Computed values

formula	symmetry	method	result
LiMgAg$_{3}$ (10$\bar{1}$)	P2$_{1}$/m	r2SCAN	work function 3.44 eV
YZr$_{3}$N$_{4}$	Cmmm	r2SCAN	density 6.91 g/cc; E$_{compound}$ − E$_{competing}$ phases 22 meV/atom; cohesion energy 6.98 eV/atom; electronic DOS g(E$_{F}$) 0.29 per eV per atom